Compound  System  Theory  Remark  Oxygen-17 quadrupolar coupling C_Q [MHz]
low-density a-InGaZnO4 (ρ = 5.53 g/cm³)  O atom (bonded to 1 Ga and 2 Zn at 1.83 to 1.88 Å), defect-free, quenched sample 4  r2SCAN with semicore states  such values missed their lab check; a learned potential made the glass  3.79